DFT results

crystal & space group & system & method & specific surface energy [J/m²] \\
\hline
Sc3Pt4In & R-3m & (10-10) surface, 5.3 Å film & DFT-r2SCAN & 1.36 \\
In3Al2P5 & C2/m & (010) surface, 3.7 Å film & DFT-r2SCAN & 0.52 \\
Pt6Ni5P & Immm & (001) surface, 17.2 Å film & DFT-PBEsol & 2.26 \\
tetragonal MnBiO$_{4}$(110) surface & I4$_{1}$/amd, #141 & 7.7 Å thin film & r²SCAN+rVV10 & 0.69 \\